Simulation summary

Task: estimate the r2SCAN result for cobalt at the Σ17 (410)[001] symmetric tilt grain boundary in fcc copper (occupying Cu lattice sites, 3.79 solutes per nm²).
Answer: minimum Co-Cu distance 2.58 Å, Bader charge q_B of the Co impurity 0.33 e, Δδ_n (normal expansion, relative to clean GB) 0.01 Å and magnetic moment of the Co solute 1.98 μB